Simulation summary

formula & space group & system & functional & remark & result \\
\hline
Ba2CeMoO6 & Fm-3m, no. 225 & - & HSE06 hybrid DFT & - & calculated min. direct gap 0.96 eV \\
Bi2HgTiO6 & R3, no. 146 & - & HSE06 hybrid DFT & - & net spin moment 0.00 μB per atom \\
MoCl3 & Pmmn, no. 59 & - & DFT (PBE) & - & calculated min. direct gap 1.51 eV \\
LiAlF4 & I41md, no. 109 & - & r2SCAN meta-GGA & - & formation energy -3.62 eV atom⁻¹ \\
Ba2CeBiO6 & R-3, no. 148 & no spin & r2SCAN+U & - & calculated VBM–CBM gap 1.03 eV \\
KPbVO4 & Ama2 & - & r2SCAN meta-GGA & - & G-modulus 16.3 GPa; Young's modulus of elasticity 44 GPa \\
Mn2Pd4AlSb & P4/mmm, no. 123 & - & r2SCAN meta-GGA & - & bulk modulus K 136 GPa \\
LiNO3 & R-3c, no. 167 & - & r2SCAN meta-GGA & - & average volume per atom 9.4 Å3/atom \\
VI2 & P2/m & - & r2SCAN+rVV10 & - & average volume per atom 31.6 Å3/atom \\
CrB-type ThIr & - & - & r2SCAN meta-GGA & - & net spin moment 0.00 μB per atom \\
Li4CoTiO6 & P2/m, no. 10 & - & r2SCAN+U & - & average volume per atom 8.4 Å3/atom \\
Li2AgSn & Fm-3m, no. 225 & - & the RPA on formation and cohesion (on r2SCAN's orbitals) & from white Sn & RPA-calculated E_form -0.29 eV atom⁻¹ \\
Cs3Rb2Ca2Cl9 & I4/mmm, no. 139 & - & r2SCAN+rVV10 & - & formation energy -2.51 eV atom⁻¹ \\
Rb2SiF6 & P-3m1 & - & r2SCAN meta-GGA & - & average volume per atom 15.0 Å3/atom \\
LiMnFeO4 & Cm, no. 8 & - & r2SCAN+U & - & net spin moment 0.00 μB per atom \\
LiSr2Mg2N3 & P3m1, no. 156 & - & r2SCAN+rVV10 & - & average volume per atom 14.2 Å3/atom \\